Simulation summary

| crystal | system | method | remark | ΔE from the pre-impact slab and free projectile to the relaxed slab and everything that left it, at rest [eV] |
|---|---|---|---|---|
| amorphous SiO$_2$ with 2.1 OSiMe3 and 2.1 OH groups per nm² | one impact of a neutral 50 eV Ar atom, normal incidence, aimed 0.1 Å from the highest Si atom, on a line passing 1.55 Å from an H 1.8 Å above the top and 1.67 Å from an H 1.9 Å above the top, slab at 0 K | r2SCAN meta-GGA | not checked against measurements; a longer run might end differently; one trajectory, not a mean; a learned potential made the glass | 4.02 |